DFT results

PBEsol's harmonic phonons gives lithium indium ditelluride in Pmc21 a fixed-lattice zero-point renormalisation (ZPR) of the bandgap of -54 meV and a phonon-induced band gap shift at 300 K excluding thermal expansion of -185 meV.